Simulation summary

Compound	Case	Functional	Remark	Work function of the bare surface [eV]
clean Cu(111)	ordered monolayer of the sulfonic acid C12H26O3S (R-SO3H → RSO3* + ½ H2, R = dodecyl), 1-molecule cell, 3.64 molecules/nm²	optB88-vdW on rev-vdW-DF2 geometries	not checked against measurements; noisy by about 0.05 eV	5.08